First-principles data

With DFT (r2SCAN), we obtain for an O atom (bonded to 3 Ga; 3.14 Å from the defect) at an O vacancy (charge 0; the missing O was bonded to 3 Ga; nearest metals Ga at 1.5 Å, Ga at 1.7 Å, Ga at 2.2 Å, Ga at 3.3 Å and Ga at 3.5 Å) in amorphous form of Ga2O3 (remark: such values missed their lab check; a learned potential made the glass) a C_Q(¹⁷O) of 5.98 MHz and an asymmetry parameter η of the electric field gradient tensor of 0.39.
With HSE06 on r²SCAN geometries, we obtain for an O atom (bonded to 2 In, 1 Ga and 1 Zn; 2.84 Å from the defect) at an O vacancy (charge 0; the missing O was bonded to 2 In and 1 Ga; nearest metals Ga at 1.2 Å, In at 1.8 Å, In at 2.6 Å, Ga at 3.3 Å and Zn at 3.6 Å) in low-density a-InGaZnO4 (ρ = 5.53 g/cm³) (remark: such values missed their lab check; a learned potential made the glass) a C_Q(¹⁷O) of 3.75 MHz.
Calculations on an O atom (bonded to 1 Ga and 2 Zn; 2.87 Å from the defect) at interstitial H (charge +1; as a hydroxyl; nearest metals Zn at 2.2 Å, Zn at 2.5 Å, Zn at 2.5 Å, In at 2.7 Å and Zn at 3.1 Å) in a-InGaZnO (In:Ga:Zn = 1:1:2) with LAK on r²SCAN geometries (remark: such values missed their lab check; a learned potential made the glass) yield a C_Q(¹⁷O) of 5.98 MHz.
With HSE06 on r²SCAN geometries, we obtain for an O atom (bonded to 2 In and 1 Ga; 3.18 Å from the defect) at an O vacancy (charge +2; the missing O was bonded to 3 In and 1 Ga; nearest metals Ga at 2.0 Å, In at 2.3 Å, In at 2.5 Å, In at 2.7 Å and In at 3.3 Å) in a-InGaO (In:Ga = 1:1) (remark: such values missed their lab check; a learned potential made the glass) a C_Q(¹⁷O) of 6.10 MHz.
Calculations on an O atom (bonded to 1 In and 2 Ga; 2.04 Å from the defect) at interstitial H (charge +1; as a hydroxyl; nearest metals Ga at 2.5 Å, In at 2.7 Å, Zn at 2.7 Å, In at 2.9 Å and Ga at 2.9 Å) in amorphous In-Ga-Zn oxide (In:Ga:Zn = 1:2:1) with DFT (r2SCAN) (remark: such values missed their lab check; a learned potential made the glass) yield a C_Q(¹⁷O) of 3.48 MHz and an asymmetry parameter η of the electric field gradient tensor of 0.07.
With r²SCAN with semicore states, we obtain for an O atom (bonded to 3 In and 1 Zn at 2.06 to 2.29 Å) in a-InGaZnO (In:Ga:Zn = 4:2:3) (pristine, quenched model 5) (remark: such values missed their lab check; a learned potential made the glass; the sign means little, as η is near 1) a C_Q(¹⁷O) of -2.38 MHz.
Calculations on an O atom (bonded to 2 Ga and 2 Zn; 3.05 Å from the defect) at an O vacancy holding one H (charge -1; as H on metal; the missing O was bonded to 1 Ga and 3 Zn; nearest metals Zn at 1.4 Å, Zn at 1.9 Å, Zn at 2.0 Å, Ga at 2.3 Å and Zn at 3.3 Å) in a-GaZnO (Ga:Zn = 1:5) with DFT (r2SCAN) (remark: such values missed their lab check; a learned potential made the glass; it may ionize in a larger cell; metals trap two of the electrons, and in HSE06 such forms are almost never as stable as charge +1) yield a C_Q(¹⁷O) of 2.81 MHz and an asymmetry parameter η of the electric field gradient tensor of 0.82.
With LAK on r²SCAN geometries, we obtain for an O atom (bonded to 2 Ga and 1 Zn at 1.82 to 2.00 Å) in a-InGaZnO (In:Ga:Zn = 1:3:6) (pristine, quenched model 1) (remark: such values missed their lab check; a learned potential made the glass) a C_Q(¹⁷O) of 4.74 MHz.
Calculations on an O atom (bonded to 3 In and 1 Zn; to 2 In and 1 Zn without the defect; 2.93 Å from the defect) at interstitial H (charge -1; as H on metal; nearest metals Ga at 1.6 Å, Zn at 2.1 Å, In at 3.1 Å, Zn at 3.2 Å and In at 3.3 Å) in a-InGaZnO (In:Ga:Zn = 3:1:2) with HSE06 on r²SCAN geometries (remark: such values missed their lab check; a learned potential made the glass; usually not the lowest form at this charge; includes a lasting rearrangement of the glass) yield a C_Q(¹⁷O) of -2.86 MHz.
With LAK on r²SCAN geometries, we obtain for an O atom (bonded to 3 Ga; 3.56 Å from the defect) at interstitial H (charge -1; as H on metal; nearest metals Ga at 1.7 Å, In at 1.7 Å, Ga at 2.6 Å, In at 2.9 Å and In at 3.4 Å) in a-InGaO (In:Ga = 3:1) (remark: such values missed their lab check; a learned potential made the glass; usually not the lowest form at this charge; includes a lasting rearrangement of the glass) a C_Q(¹⁷O) of 3.47 MHz.
With LAK on r²SCAN geometries, we obtain for an O atom (bonded to 2 In and 2 Zn at 1.95 to 2.23 Å) in a-InZnO (In:Zn = 1:1) (pristine, quenched model 1) (remark: such values missed their lab check; a learned potential made the glass) a C_Q(¹⁷O) of -1.84 MHz.
Calculations on an O atom (bonded to 1 In and 3 Zn; 3.22 Å from the defect) at interstitial H (charge +1; as a hydroxyl; nearest metals Ga at 2.5 Å, Zn at 2.5 Å, Zn at 2.5 Å, Zn at 2.6 Å and Zn at 2.9 Å) in a-InGaZnO (In:Ga:Zn = 1:1:4) with HSE06 on r²SCAN geometries (remark: such values missed their lab check; a learned potential made the glass) yield a C_Q(¹⁷O) of 2.20 MHz.
With LAK on r²SCAN geometries, we obtain for an O atom (bonded to 3 In and 1 Zn; 3.00 Å from the defect) at interstitial H (charge +1; as a hydroxyl; nearest metals Ga at 2.5 Å, In at 2.6 Å, In at 2.6 Å, Zn at 2.8 Å and In at 2.9 Å) in a-InGaZnO (In:Ga:Zn = 2:1:1) (remark: such values missed their lab check; a learned potential made the glass) a C_Q(¹⁷O) of -2.24 MHz.
Calculations on an O atom (of a hydroxyl; neighbours Ga at 1.91 Å (which has 4 O), Zn at 2.02 Å (4 O), In at 2.53 Å (5 O); H at 0.975 Å; 0.98 Å from the defect) at interstitial H (charge +1; as a hydroxyl; nearest metals Ga at 2.4 Å, Zn at 2.5 Å, Ga at 2.9 Å, In at 3.0 Å and In at 3.0 Å) in a-InGaZnO (In:Ga:Zn = 1:3:2) with LAK on r²SCAN geometries (remark: such values missed their lab check; a learned potential made the glass; the sign means little, as η is near 1) yield a C_Q(¹⁷O) of -6.12 MHz and an asymmetry parameter η of the electric field gradient tensor of 0.96.
With r²SCAN with semicore states, we obtain for an O atom (bonded to 4 In at 2.09 to 2.52 Å) in a-InGaZnO (In:Ga:Zn = 2:1:3) (pristine, quenched model 1) (remark: such values missed their lab check; a learned potential made the glass) a C_Q(¹⁷O) of 1.70 MHz.
With LAK on r²SCAN geometries, we obtain for an O atom (bonded to 2 In and 2 Zn; 2.62 Å from the defect) at interstitial H (charge -1; as a hydroxyl; nearest metals Zn at 2.4 Å, Zn at 2.5 Å, Zn at 2.5 Å, Zn at 2.5 Å and Zn at 2.6 Å) in a-InZnO (In:Zn = 1:5) (remark: such values missed their lab check; a learned potential made the glass; it may ionize in a larger cell; metals trap two of the electrons, and in HSE06 such forms are almost never as stable as charge +1) a C_Q(¹⁷O) of 3.37 MHz.
With LAK on r²SCAN geometries, we obtain for an O atom (bonded to 2 In and 1 Zn; 3.71 Å from the defect) at an O vacancy holding one H (charge +1; as H on metal; the missing O was bonded to 3 In and 1 Zn; nearest metals Zn at 2.1 Å, In at 2.1 Å, In at 2.6 Å, In at 3.1 Å and In at 3.2 Å) in a-InZnO (In:Zn = 1:2) (remark: such values missed their lab check; a learned potential made the glass) a C_Q(¹⁷O) of 3.83 MHz.
With DFT (r2SCAN), we obtain for an O atom (bonded to 4 In; 3.08 Å from the defect) at an O vacancy (charge +2; the missing O was bonded to 4 In and 1 Zn; nearest metals Zn at 2.2 Å, In at 2.5 Å, In at 2.6 Å, In at 2.7 Å and In at 2.8 Å) in a-InZnO (In:Zn = 5:1) (remark: such values missed their lab check; a learned potential made the glass) a C_Q(¹⁷O) of -1.42 MHz and an asymmetry parameter η of the electric field gradient tensor of 0.80.
Calculations on an O atom (bonded to 2 In and 2 Zn; 2.34 Å from the defect) at interstitial H (charge -1; as H on metal; nearest metals Zn at 1.6 Å, Zn at 1.7 Å, In at 2.7 Å, Zn at 2.7 Å and In at 2.8 Å) in a-InZnO (In:Zn = 1:3) with HSE06 on r²SCAN geometries (remark: such values missed their lab check; a learned potential made the glass; usually not the lowest form at this charge) yield a C_Q(¹⁷O) of 1.67 MHz.
With LAK on r²SCAN geometries, we obtain for an O atom (bonded to 3 In and 1 Zn at 2.00 to 2.19 Å) in a-InGaZnO (In:Ga:Zn = 2:2:1) (pristine, quenched model 3) (remark: such values missed their lab check; a learned potential made the glass) a C_Q(¹⁷O) of 1.24 MHz.
Calculations on an O atom (bonded to 2 Ga and 1 Zn; to 2 Ga without the defect; 3.43 Å from the defect) at an O vacancy holding two H (charge 0; as two H on metals; the missing O was bonded to 2 Ga and 1 Zn; nearest metals Ga at 1.8 Å, Zn at 2.0 Å, Zn at 2.5 Å, Zn at 2.6 Å and Zn at 3.5 Å) in a-GaZnO (Ga:Zn = 1:2) with DFT (r2SCAN) (remark: such values missed their lab check; a learned potential made the glass; includes a lasting rearrangement of the glass) yield a C_Q(¹⁷O) of 5.03 MHz and an asymmetry parameter η of the electric field gradient tensor of 0.47.
Calculations on an O atom (bonded to 1 In and 3 Zn; 3.24 Å from the defect) at an O vacancy holding one H (charge +1; as H on metal; the missing O was bonded to 1 In, 1 Ga and 2 Zn; nearest metals Ga at 1.8 Å, Zn at 2.0 Å, In at 2.1 Å, Zn at 2.7 Å and Zn at 3.0 Å) in a-InGaZnO (In:Ga:Zn = 5:1:6) with DFT (r2SCAN) (remark: such values missed their lab check; a learned potential made the glass) yield a C_Q(¹⁷O) of 2.71 MHz and an asymmetry parameter η of the electric field gradient tensor of 0.77.
Calculations on an O atom (bonded to 4 In; 3.82 Å from the defect) at an O vacancy (charge +2; the missing O was bonded to 3 In; nearest metals In at 2.2 Å, In at 2.2 Å, In at 2.8 Å, In at 3.3 Å and In at 3.6 Å) in a-InZnO (In:Zn = 2:1) with DFT (r2SCAN) (remark: such values missed their lab check; a learned potential made the glass; includes a lasting rearrangement of the glass) yield a C_Q(¹⁷O) of 2.79 MHz and an asymmetry parameter η of the electric field gradient tensor of 0.28.
Calculations on an O atom (bonded to 4 In; 2.95 Å from the defect) at interstitial H (charge -1; as a hydroxyl; nearest metals In at 2.7 Å, In at 2.7 Å, In at 2.8 Å, In at 3.0 Å and In at 3.1 Å) in amorphous form of In2O3 with DFT (r2SCAN) (remark: such values missed their lab check; a learned potential made the glass; it may ionize in a larger cell; metals trap two of the electrons, and in HSE06 such forms are almost never as stable as charge +1) yield a C_Q(¹⁷O) of -2.72 MHz and an asymmetry parameter η of the electric field gradient tensor of 0.40.